CI3F3Si (C2/m); DD-RSH-CAM; theoretical band gap: 5.96 eV
Au3Mg4 (I4/mmm), (110) biaxial strain, ε = +1.2%; HSE; theoretical band gap: 0.00 eV